First-principles data

## La2CoPtGe4 [Amm2], (010) surface, 10.7 Å film
PBEsol results
surface energy σ: 1.37 J/m^2